DFT results

- yttrium tungstate in Pba2, #32: r²SCAN formation energy -2.85 eV per atom [measured: Y2W3O12 (Pbcn): formation enthalpy -4740 kJ/mol]
- Bi2MgO6 in P321: r²SCAN formation energy -1.34 eV per atom
- magnesium gallate in Imma, #74: r²SCAN formation energy -2.39 eV per atom
- LiTi6N7 in R-3: r²SCAN formation energy -1.85 eV per atom
- Ba₃Ag in Pnma, #62: r²SCAN formation energy -0.13 eV per atom
- YIrCu in Imma, #74: MS2 formation energy -0.53 eV per atom
- Ge₂SbAsSe₂ in P3m1, #156: r2SCAN+rVV10 formation energy -0.13 eV per atom
- tungsten diselenide in R3m, #160: HSE06+D3 formation energy -0.63 eV per atom [measured: WSe2 (P63/mmc): formation enthalpy -190.2 kJ/mol (298.15 K, third-law evaluation of vapour pressures at 1173-1423 K, uncertainty 10 kJ/mol, Knudsen effusion)]
- Au₂In₃ in P-3m1, #164: r²SCAN formation energy -0.23 eV per atom
- Ni2O3 in R-3: r2SCAN+U formation energy -0.96 eV per atom [measured: Ni2O3 (phase not stated): formation enthalpy -489.5 kJ/mol]
- Nb₂VBi in P4₂/mmc, #131: r²SCAN formation energy 0.05 eV per atom
- Ba₂HfTe₄ in Pbam, #55: r2SCAN+rVV10 formation energy -1.55 eV per atom
- MoOs3Al2 in P-3m1: r2SCAN+rVV10 formation energy -0.32 eV per atom
- BaCoN in Pnma, #62: r²SCAN formation energy -0.55 eV per atom
- Y₂ON in I4₁/amd, #141: r²SCAN formation energy -2.58 eV per atom
- KBaPb₂Hf₂TiTaS₁₂ in P-1, #2: r²SCAN formation energy -1.48 eV per atom